Computed values

| Compound | Space group | Case | Theory | Remark | Result |
|---|---|---|---|---|---|
| As2 Ge1 K2 | Ibam, No. 72 | - | HSE06 | - | theoretical least direct gap 1.60 eV; theoretical band gap with spin-orbit coupling 1.54 eV |
| Ag2 Ba6 Hf3 Li4 O24 Sc6 Sr6 Te6 | Immm, No. 71 | - | r²SCAN | - | volume 17.3 Å³ per atom |
| Li1 Mn1 Pd14 S16 | Cm, No. 8 | (110) slab | r²SCAN | may be polar | surface energy 0.87 J/m² |
| Gd2 Mo3 O12 | Ia-3d, No. 230 | - | r²SCAN | the magnetic order is undecided | largest atomic moment 6.86 μB; magnetisation 0.00 T; lead of parallel spins over the best other order 0.0 meV per magnetic atom |